Simulation summary

TASK predicts that a regular C-C bond with added NH near the interface of SiO2 on the polar faces of 4H-SiC (model 4) (1.1 Å into the 4H-SiC from interface 1, the Si face, (0001), of 4H-SiC against SiO2) (remark: one site in one model; shallow levels aren't counted; a lower structure may be missing; the defect moves or rebonds away from this site; its depth differs with its charge) has a lowest-formation-energy charge state with the Fermi level at the valence band edge of 4H-SiC of 1 e and a thermodynamically stable charge state with the Fermi level at the 4H-SiC CBM of 0.00 e.